Simulation summary

Crystal & Symmetry & System & Theory & Result & measured \\
\hline
KTlI$_2$ & R$\bar{3}$m & under an applied pressure of 6 GPa & HSE06 & computed E$_g$ (direct) 3.531 eV; hole conductivity effective mass (directional harmonic mean) 0.565 m0 & - \\
BaLiBiTe3 & P21/m & - & HSE06 & computed E$_g$ (direct) 1.783 eV & - \\
barium nickelate (BaNiO₃) & P6₃mc & ε_biax = +0.75% in the (0001) plane & HSE06 & computed E$_g$ (direct) 3.170 eV & - \\
Ca4SbS2Cl & I4/mmm & on the lattice of Ca4AsS2Cl & HSE06 & computed E$_g$ (direct) 1.822 eV; Voigt–Reuss–Hill shear modulus 35.40 GPa; aggregate Young's modulus Y (VRH) 88.56 GPa; elastic constant C$_{11}$ 147.5 GPa; elastic constant C$_{12}$ 23.00 GPa; elastic constant C$_{13}$ 21.74 GPa & - \\
C$_8$H$_{26}$In$_2$N$_4$ & P$\bar{1}$ & - & HSE06+D3 & computed E$_g$ (direct) 4.170 eV & - \\
GeBi$_2$Te$_4$ & R$\bar{3}$m & uniaxial [11$\bar{2}$0] strain of -3.6%, laterally clamped & HSE06 & computed E$_g$ (direct) 0.835 eV & unstrained GeBi2Te4 (trigonal, R-3m): band gap 0.19 eV \\
CaH$_2$S$_2$ & P$\bar{3}$m1 & - & HSE06 & computed E$_g$ (direct) 5.043 eV & - \\
HfSn$_2$S$_3$Se$_3$ & R3 & - & optB88-vdW & computed E$_g$ (direct) 0.774 eV & - \\
C3H5N3O8 & Cmc21 & -1.5% biaxial strain in the (001) plane, other dimensions held & LDA & computed E$_g$ (direct) 3.538 eV & - \\
Ba2Sr2Sb2O & I4/mmm & - & HSE06 & computed E$_g$ (direct) 1.119 eV & - \\
Ac$_2$SeTeH$_2$ & P$\bar{3}$m1 & - & PBEsol & computed E$_g$ (direct) 2.092 eV & - \\
Ba2Pd2TeSeO12 & C2 & on the lattice of Ca2Pd2TeSeO12 & HSE03 & computed E$_g$ (direct) 3.173 eV; hole conductivity effective mass (directional harmonic mean) 1.816 m0 & - \\
BaLaCuS2Se & Cmcm & +3% biaxial strain in the (100) plane & HSE06 & computed E$_g$ (direct) 2.143 eV & - \\
PbB2O3F2 & P31m & - & rev-vdW-DF2 & computed E$_g$ (direct) 5.410 eV & - \\
GeI$_3$F & Pnma & under an applied pressure of 4.5 GPa & HSE06+D3(BJ) & computed E$_g$ (direct) 2.501 eV; hole conductivity effective mass (directional harmonic mean) 0.645 m0 & - \\
SrCu2O2 & I41/amd & +0.5% biaxial strain in the (110) plane & r2SCAN & computed E$_g$ (direct) 2.105 eV & SrCu2O2 (I41/amd): band gap 3.2 eV (p-type) \\
carbon diselenide (CSe$_2$) & P4$_2$/mnm & - & evGW0@r2SCAN & computed E$_g$ (direct) 4.627 eV & - \\
ordered Ga$_{0.25}$Al$_{0.75}$P$_{0.5}$As$_{0.5}$ & Amm2 & under biaxial strain of -2.4% in the (010) plane & r2SCAN & computed E$_g$ (direct) 1.403 eV & - \\
AuBGeS$_4$ & I$\bar{4}$ & constrained to the AgBGeS$_4$ lattice & HSE06 & computed E$_g$ (direct) 2.392 eV; hole conductivity effective mass (directional harmonic mean) 1.567 m0 & - \\
CdSnO$_2$ & Pmm2 & under an applied pressure of 4 GPa & HSE06+D3(BJ) & computed E$_g$ (direct) 1.319 eV & - \\
sphalerite-type cadmium selenide & - & ε$_{biax}$ = +2.4% in the (110) plane, all other strains zero & GW (G0W0@HSE06) & computed E$_g$ (direct) 1.640 eV & unstrained CdSe (zinc blende, F-43m): band gap 1.71 eV \\
CsAuO & I4/mmm & - & r2SCAN+D4 & computed E$_g$ (direct) 1.627 eV & - \\
ordered Mg$_{0.5}$Cd$_{0.5}$Se$_{0.5}$Te$_{0.5}$ & R3m & - & HLE17 & computed E$_g$ (direct) 1.830 eV & - \\
HgPbSeTe & R3m & - & HSEsol & computed E$_g$ (direct) 0.768 eV & - \\